When Mn2Al3Si2 (I4/mmm) is calculated with r2SCAN, the atomic volume is 12.4 Å^3/atom.